α-gallium nitride, defect pair of an Al substitutional on Ga and the N self-interstitial, charge +2, spin 1/2, about C1 symmetry, nucleus: Ga with 4 N at 1.94 to 1.96 Å, 3.95 Å from the atom with the most spin / HSE06 / e²qQ/h for ⁶⁹Ga: 6.23 MHz / asymmetry of the EFG tensor: 0.73 / Voronoi spin population of the atom: -0.001 electrons